Within r2SCAN meta-GGA, Ga₄In₂Sn in Cmmm, #65 is found to have a Drude plasma energy ħΩ_p of 8.63 eV, an rms electron group velocity at EF of 12.3 ×10⁵ m/s, a ρ0λ product of 8.66 ×10⁻¹⁶ Ω m², a lowest plasma frequency ωp of 7.45 eV, a ħω_p (max) of 9.38 eV and a best-axis ρλ of 7.49 ×10⁻¹⁶ Ω m². Within r2SCAN meta-GGA, CoSiTi in P6̄2m, #189 is found to have a Drude plasma energy ħΩ_p of 1.92 eV, an rms electron group velocity at EF of 2.46 ×10⁵ m/s, a ρ0λ product of 35.2 ×10⁻¹⁶ Ω m², a lowest plasma frequency ωp of 0.68 eV, a ħω_p (max) of 3.17 eV and a best-axis ρλ of 13.2 ×10⁻¹⁶ Ω m².